titanium-doped Zn2SnO4 (P4122) (Ti on 3.12% of Zn sites, 7.7 × 10²⁰ Ti atoms per cm³), periodic array of neutral dopants, site beside 6 O, at the undoped r2SCAN lattice, no spin-orbit coupling; TASK on r2SCAN geometries (remark: not checked against measurements); Fermi level above the conduction band edge (undoped host with as many electrons in rigid bands): 0.888 eV; density of states at the Fermi level (undoped host with as many electrons in rigid bands): 1.6e+21 per eV per cm³
bulk AlSb (F-43m) in which Te substitutes for 6.25% of the Sb (N_Te = 1.1×10²¹ cm⁻³), periodic array of neutral dopants, at the undoped r2SCAN+rVV10 lattice, no spin-orbit coupling; HSE06 on r2SCAN geometries (remark: not checked against measurements; the sampled k-points may miss some valleys); Fermi level above the conduction band edge (undoped host with as many electrons in jellium): 0.287 eV
Cl:CdSe in the wurtzite (P6₃mc) phase at [Cl] = 1.1×10²¹ cm⁻³ (6.25% of the Se sites), periodic array of neutral dopants, at the undoped r2SCAN+rVV10 lattice, no spin-orbit coupling; DFT-r2SCAN (remark: not checked against measurements); Fermi level above the conduction band edge: 1.416 eV
CdS:Al (wurtzite, P6₃mc) with Al replacing 2.78% of the Cd atoms (5.5×10²⁰ cm⁻³), periodic array of neutral dopants, at the undoped r2SCAN+rVV10 lattice, no spin-orbit coupling; LAK on r2SCAN geometries (remark: not checked against measurements); Fermi level above the conduction band edge (undoped host with as many electrons in rigid bands): 0.887 eV; density of states at the Fermi level (undoped host with as many electrons in rigid bands): 1.3e+21 per eV per cm³
BP (space group F-43m) doped with 6.7×10²⁰ cm⁻³ S occupying 1.56% of the P sublattice, periodic array of neutral dopants, at the undoped r2SCAN lattice, no spin-orbit coupling; HSE06 on r2SCAN geometries (remark: not checked against measurements); Fermi level above the conduction band edge: 0.194 eV
GaAlAs2:Si (P-4m2, 12.5% of Al sites, [Si] = 1.4×10²¹ cm⁻³), ordered alloy, periodic array of neutral dopants, at the undoped r2SCAN lattice, no spin-orbit coupling; DFT-r2SCAN (remark: not checked against measurements; the sampled k-points may miss some valleys); Fermi level above the conduction band edge: 0.500 eV